PBE+D3(BJ) gives In2SSe2 (space group P3m1, no. 156) a minimum optical phonon frequency ω_min at the Γ point (imaginary modes negative) of -69.35 cm^-1.
PET-OMat-S (machine-learned potential) gives In7AlP8 (space group P-42m, no. 111) a minimum optical phonon frequency ω_min at the Γ point (imaginary modes negative) of 59.92 cm^-1.